crystal & system & method & peak magnitude of the restoring force acting on the H recoil [eV/Å] & upward displacement of the H atom at maximum force [Å] & ejection angle from the surface normal as the H clears the surface [°] & lateral kinetic energy of the H atom as it clears the surface [eV] & slab kinetic energy at the moment of H escape [eV] & maximum atomic displacement in the slab as the H atom clears the surface [Å] \\
\hline
initially bare Ge(100), with buckled dimers (p(2×2)), then modified (added HF: 0.8 per nm²) & recoil ejection of H from the surface, kick along the outward normal to the H atom, which has 1 H-Ge bond to the surface and lies 0.14 Å below the highest atom, 1.28 nm² cell at 0 K, one trajectory after a recoil of 3.259 eV & r2SCAN molecular dynamics & 2.67 & 0.53 & 22 & 0.03 & 0.02 & 0.03 \\